First-principles data

Calculations on La2Pt4GeSi3 (P-4m2) with DFT (r2SCAN) yield a Drude plasma frequency of 4.52 eV, an rms Fermi velocity ⟨v_F²⟩^(1/2) of 5.54 ×10⁵ m/s, an electrical resistivity times electron MFP of 14.1 ×10⁻¹⁶ Ω m², a lowest plasma frequency ω_p of 2.12 eV, a ħω_p (max) of 5.33 eV and a product of resistivity and electron mean free path along the most favourable axis of 10.3 ×10⁻¹⁶ Ω m².

Calculations on intermetallic Mn4Fe2Ga3 (P-3m1, trigonal) with DFT (r2SCAN) yield a Drude plasma frequency of 5.33 eV, an rms Fermi velocity ⟨v_F²⟩^(1/2) of 5.02 ×10⁵ m/s, an electrical resistivity times electron MFP of 11.1 ×10⁻¹⁶ Ω m², a lowest plasma frequency ω_p of 4.75 eV, a ħω_p (max) of 5.59 eV and a product of resistivity and electron mean free path along the most favourable axis of 9.74 ×10⁻¹⁶ Ω m².

With DFT (r2SCAN), we obtain for intermetallic Y2Zn2Ga (C2/m, monoclinic) a Drude plasma frequency of 2.59 eV, an rms Fermi velocity ⟨v_F²⟩^(1/2) of 2.78 ×10⁵ m/s, an electrical resistivity times electron MFP of 23.1 ×10⁻¹⁶ Ω m², a lowest plasma frequency ω_p of 2.13 eV, a ħω_p (max) of 3.06 eV and a product of resistivity and electron mean free path along the most favourable axis of 18.2 ×10⁻¹⁶ Ω m².

With DFT (r2SCAN), we obtain for Y2Fe4RhB4 (Fmmm) a Drude plasma frequency of 2.32 eV, an rms Fermi velocity ⟨v_F²⟩^(1/2) of 2.52 ×10⁵ m/s, an electrical resistivity times electron MFP of 26.5 ×10⁻¹⁶ Ω m², a lowest plasma frequency ω_p of 2.07 eV, a ħω_p (max) of 2.69 eV and a product of resistivity and electron mean free path along the most favourable axis of 19.8 ×10⁻¹⁶ Ω m².

With DFT (r2SCAN), we obtain for intermetallic CaLa2Zn9 (R-3m, rhombohedral) a Drude plasma frequency of 4.37 eV, an rms Fermi velocity ⟨v_F²⟩^(1/2) of 5.11 ×10⁵ m/s, an electrical resistivity times electron MFP of 13.9 ×10⁻¹⁶ Ω m², a lowest plasma frequency ω_p of 4.34 eV, a ħω_p (max) of 4.42 eV and a product of resistivity and electron mean free path along the most favourable axis of 13.6 ×10⁻¹⁶ Ω m².

Calculations on ZrP2Se (Pm) with r2SCAN+rVV10 yield a Drude plasma frequency of 0.67 eV, an rms Fermi velocity ⟨v_F²⟩^(1/2) of 2.48 ×10⁵ m/s, an electrical resistivity times electron MFP of 304 ×10⁻¹⁶ Ω m², a lowest plasma frequency ω_p of 0.39 eV, a ħω_p (max) of 0.83 eV and a product of resistivity and electron mean free path along the most favourable axis of 202 ×10⁻¹⁶ Ω m².

With DFT (r2SCAN), we obtain for Mn2Pd5Ga (Pbam) a Drude plasma frequency of 4.45 eV, an rms Fermi velocity ⟨v_F²⟩^(1/2) of 6.93 ×10⁵ m/s, an electrical resistivity times electron MFP of 18.6 ×10⁻¹⁶ Ω m², a lowest plasma frequency ω_p of 4.24 eV, a ħω_p (max) of 4.63 eV and a product of resistivity and electron mean free path along the most favourable axis of 18.1 ×10⁻¹⁶ Ω m².

Calculations on intermetallic Ir3Pd (I4/mmm, tetragonal) with DFT (r2SCAN) yield a Drude plasma frequency of 6.82 eV, an rms Fermi velocity ⟨v_F²⟩^(1/2) of 4.63 ×10⁵ m/s, an electrical resistivity times electron MFP of 5.46 ×10⁻¹⁶ Ω m², a lowest plasma frequency ω_p of 4.99 eV, a ħω_p (max) of 7.57 eV and a product of resistivity and electron mean free path along the most favourable axis of 4.59 ×10⁻¹⁶ Ω m².

Calculations on La2Ni3OsSi4 (P-4m2) with DFT (r2SCAN) yield a Drude plasma frequency of 3.57 eV, an rms Fermi velocity ⟨v_F²⟩^(1/2) of 4.65 ×10⁵ m/s, an electrical resistivity times electron MFP of 18.5 ×10⁻¹⁶ Ω m², a lowest plasma frequency ω_p of 1.57 eV, a ħω_p (max) of 4.23 eV and a product of resistivity and electron mean free path along the most favourable axis of 13.2 ×10⁻¹⁶ Ω m².

With DFT (r2SCAN), we obtain for La2Ru2Ge2C (C2/m, monoclinic) a Drude plasma frequency of 2.73 eV, an rms Fermi velocity ⟨v_F²⟩^(1/2) of 3.27 ×10⁵ m/s, an electrical resistivity times electron MFP of 23.6 ×10⁻¹⁶ Ω m², a lowest plasma frequency ω_p of 2.00 eV, a ħω_p (max) of 3.34 eV and a product of resistivity and electron mean free path along the most favourable axis of 16.5 ×10⁻¹⁶ Ω m².

With DFT (r2SCAN), we obtain for intermetallic Au10Ga2Bi (P-1, triclinic) a Drude plasma frequency of 4.86 eV, an rms Fermi velocity ⟨v_F²⟩^(1/2) of 7.43 ×10⁵ m/s, an electrical resistivity times electron MFP of 16.5 ×10⁻¹⁶ Ω m², a lowest plasma frequency ω_p of 4.52 eV, a ħω_p (max) of 5.10 eV and a product of resistivity and electron mean free path along the most favourable axis of 15.2 ×10⁻¹⁶ Ω m².

With DFT (r2SCAN), we obtain for YSc3S4 (yttrium scandium sulfide) (Cmmm, orthorhombic) a Drude plasma frequency of 5.93 eV, an rms Fermi velocity ⟨v_F²⟩^(1/2) of 7.01 ×10⁵ m/s, an electrical resistivity times electron MFP of 10.4 ×10⁻¹⁶ Ω m², a lowest plasma frequency ω_p of 5.89 eV, a ħω_p (max) of 5.97 eV and a product of resistivity and electron mean free path along the most favourable axis of 10.3 ×10⁻¹⁶ Ω m².

Calculations on Sr3Cu2Si2 (strontium copper silicide) (C2/m, monoclinic) with DFT (r2SCAN) yield a Drude plasma frequency of 2.65 eV, an rms Fermi velocity ⟨v_F²⟩^(1/2) of 3.58 ×10⁵ m/s, an electrical resistivity times electron MFP of 27.3 ×10⁻¹⁶ Ω m², a lowest plasma frequency ω_p of 1.64 eV, a ħω_p (max) of 3.34 eV and a product of resistivity and electron mean free path along the most favourable axis of 18.0 ×10⁻¹⁶ Ω m².

With DFT (r2SCAN), we obtain for Sc2V4Ga3N3 (scandium vanadium gallium nitride) (C2/c, monoclinic) a Drude plasma frequency of 1.59 eV, an rms Fermi velocity ⟨v_F²⟩^(1/2) of 1.73 ×10⁵ m/s, an electrical resistivity times electron MFP of 38.3 ×10⁻¹⁶ Ω m², a lowest plasma frequency ω_p of 0.88 eV, a ħω_p (max) of 1.88 eV and a product of resistivity and electron mean free path along the most favourable axis of 27.8 ×10⁻¹⁶ Ω m².

With DFT (r2SCAN), we obtain for half-Heusler MnIrSb (F-43m) a Drude plasma frequency of 4.93 eV, an rms Fermi velocity ⟨v_F²⟩^(1/2) of 5.84 ×10⁵ m/s, an electrical resistivity times electron MFP of 12.7 ×10⁻¹⁶ Ω m² and a spin polarization of the current of 50 %.

With DFT (r2SCAN), we obtain for intermetallic ZrTaMnRu (P4mm, tetragonal) a Drude plasma frequency of 3.57 eV, an rms Fermi velocity ⟨v_F²⟩^(1/2) of 5.56 ×10⁵ m/s, an electrical resistivity times electron MFP of 23.9 ×10⁻¹⁶ Ω m², a lowest plasma frequency ω_p of 3.27 eV, a ħω_p (max) of 3.71 eV and a product of resistivity and electron mean free path along the most favourable axis of 22.8 ×10⁻¹⁶ Ω m².